First-principles data

| Formula | System | Method | Remark | Result |
|---|---|---|---|---|
| zinc-blende BN | pair made of a substitutional Mg impurity at the B site and a vacant N site, charge -1, spin 1/2, about Cs symmetry, nucleus: B with 4 N at 1.56 Å, 2.46 Å from the atom with the most spin | PBEsol on HSE06 geometries | - | isotropic ¹¹B hyperfine coupling a 13.1 MHz; axial ¹¹B hyperfine coupling b (A∥ = a + 2b) 1.26 MHz; quadrupole coupling eQVzz/h of ¹¹B -0.10 MHz; net spin on the atom (in its Voronoi cell) 0.013 electrons |
| w-AlN | pair made of a substitutional B impurity at the Al site and a substitutional B impurity at the Al site, charge -1, spin 1/2, about C1 symmetry, nucleus: B with 3 N at 1.58 to 1.59 Å, part of the defect and with the most spin | HSE06 | this charge is never the stable one; in a test radical the isotropic part was over 25% off the all-electron value | isotropic ¹¹B hyperfine coupling a 94.4 MHz; axial ¹¹B hyperfine coupling b (A∥ = a + 2b) 32.8 MHz |